* Ca₃MgSe₄ (Cmmm, No. 65): r2SCAN+rVV10 cell volume per atom 24.4 Å³/atom
* Hg2Ge2As3P (C2): r2SCAN theoretical density 6.77 g/cm^3, energy above the lowest-energy combination of other phases 40 meV atom⁻¹, E_coh per atom 2.59 eV atom⁻¹, Fermi-level density of states 0.00 per eV per atom